indium orthotantalate (space group No. 216) by r2SCAN+D3(BJ)-ATM => ε(0) 4
rubidium auride (space group No. 225) by HSE06 => calculated smallest direct gap 2.768 eV
Na2TlPO4 (space group No. 44) by mTASK => calculated smallest direct gap 5.858 eV
Hf5TiS6 (space group No. 189), (0001) biaxial strain, ε = +1% by r²SCAN (remark: without LO-TO splitting) => highest-frequency Γ mode without LO–TO splitting 356 1/cm
NaMg2AlS4 (space group No. 121) by r2SCAN+D4 => volume per atom 22 Å3/atom
Sr6Ag3AlSn2 (space group No. 5), under uniaxial strain of -1% in the [001] direction by AM05 => calculated energy gap 0.0 eV
MoRu2Si (space group No. 123) by r²SCAN => volume per atom 13 Å3/atom
Ra4BiP3H4 (space group No. 160) by r²SCAN => conduction-band effective mass 0.49 m₀
SrNiZnGe2 (space group No. 107) by MACE-MPA-0 (machine-learned potential) => volume per atom 19 Å3/atom
ZrNbAl6 (space group Cmmm) by LAK => formation energy -0.5 eV atom⁻¹
CaPbTe2 (space group Cmmm) by PBEsol => frequency of the highest optical mode at Γ in the computed cell 155.6 1/cm
Ca8Cd3Ag (space group No. 89) by PET-MAD-S 1.6 (machine-learned potential) => min. optical phonon freq. at Γ (imag. as negative) 28.74 1/cm